Computed values

compound  system  theory  remark  result
hydrogen interstitial in low-density a-InGaZnO4 with a density of 5.24 g cm⁻³  S4 (168-atom structural model)  DD-PBE0 + transition-state theory with r2SCAN prefactors  a learned potential made the glass; the activation energy is too high, to judge by measurements; the highest saddle's energy is only estimated  activation energy for defect diffusion (charge +1, 100–400 °C) 1.21 eV; common logarithm of the pre-exponential diffusion constant D₀ in cm² s⁻¹, charge state +1, 100 to 400 °C -2.7
V_O in a-In-Ga-Zn-O (In:Ga:Zn = 1:3:2)  S3 (168-atom structural model)  HSE06 (relaxed in HSE06) + transition-state theory with r2SCAN prefactors  a learned potential made the glass; not checked against measurements  activation energy for defect diffusion (charge +2, 100–400 °C) 1.29 eV; common logarithm of the pre-exponential diffusion constant D₀ in cm² s⁻¹, charge state +2, 100 to 400 °C -2.1